Task: estimate the PBEsol result for rhombohedral GdAuAl$_{4}$Ge$_{2}$ (space group R$\bar{3}$m, no. 166).
Answer: density of states within about 0.2 eV of the Fermi level 0.314 states/eV per atom, spin polarisation near the Fermi level -32.41 % and largest spin moment on one atom 6.957 μB

Q: What does WC give for W2CoPt (space group Pmmm) (on the lattice of W2IrPt)?
A: The density of states within about 0.2 eV of the Fermi level is 0.784 states/eV per atom, the mean Fermi velocity is 3.208 10⁵ m/s, the spin polarisation near the Fermi level is 23.15 % and the largest spin moment on one atom is 0.374 μB.

Task: estimate the LDA result for V2ReS6 (space group Cm) (+0.75% uniaxial strain parallel to [010]).
Answer: density of states within about 0.2 eV of the Fermi level 0.427 states/eV per atom

Q: What does MS-PBEl give for HfNb2MoC4 (space group C2/m) (+0.75% uniaxial strain along [001])?
A: The density of states within about 0.2 eV of the Fermi level is 0.406 states/eV per atom, the energy relative to the unstrained cell is 0.743 meV/atom and the uniaxial stress, positive in tension is 2.799 GPa.